Calculated properties

r2SCAN+U predicts that monoclinic AcCrO4 (space group No. 14) has a net magnetic moment of 0.17 μB per atom.
r2SCAN+rVV10 predicts that rhombohedral CaHfN2 (space group No. 166) has a net magnetic moment of 0.00 μB per atom.
PBEsol predicts that tetragonal In6Sn5 (space group No. 139) has a net magnetic moment of 0.00 μB per atom.
r2SCAN gives monoclinic Zn2Pt2SnO8 (space group No. 12) a net magnetic moment of 0.00 μB per atom.
r2SCAN+D4 gives cubic GeBr2Cl2 (space group No. 216) a net magnetic moment of 0.00 μB per atom.
r2SCAN predicts that ZrPdSb (space group Pnma) has a net magnetic moment of 0.00 μB per atom.
r2SCAN predicts that tetragonal Sc5Zr2AlC6O2 (space group No. 139) has a net magnetic moment of 0.00 μB per atom.
r2SCAN gives rhombohedral platinum cobalt oxide (space group No. 166) a net magnetic moment of 0.00 μB per atom.
r2SCAN predicts that MgAgAs-type ErNiSb (remark: 4f moments left out) has a net magnetic moment of 0.00 μB per atom.
r2SCAN gives Cu7S3Cl4 (space group P3m1) a net magnetic moment of 0.00 μB per atom.
r2SCAN gives trigonal InGaP2 (space group No. 156) a net magnetic moment of 0.00 μB per atom.
rev-vdW-DF2 gives indium monoarsenide a net magnetic moment of 0.00 μB per atom.